Simulation summary

| Crystal | Space group | Method | Remark | Energy of formation [eV per atom] |
|---|---|---|---|---|
| Ti5SiMo2Ru4 | I4/mmm | SevenNet-0 (machine-learned potential) | - | -0.6 |
| NbPd6Sb | P4/mmm | r2SCAN+SOC | - | -0.4 |
| Lu6O12Ta | R-3 | r2SCAN | - | -3.6 |
| Pb4SSe2Te | P2/m | PBEsol | - | -0.5 |
| GaMg2Zr2 | I4/mmm | MACE-MPA-0 (machine-learned potential) | - | -0.2 |
| BaSrGe4Sb4 | P2/m | LDA | - | -0.3 |
| Al2AsGa2P3 | Pmm2 | PET-OMat-S (machine-learned potential) | - | -0.5 |
| LuNOZn | P4/mmm | vdW-DF2 | doubtful: it includes the strain energy of another functional's geometry | -1.8 |